DFT results

Formula; Space group; Case; Functional; E_form (mid-gap Fermi level, growth conditions favoring the defect) [eV]; Energy to form the interstitial from its elemental reservoir at a mid-gap Fermi level [eV]
Ga5O12Sc3; #230; Ni interstitial (Ni(i)); the study of a defect (r2SCAN, against HSE06's band edges); 2.68; 2.68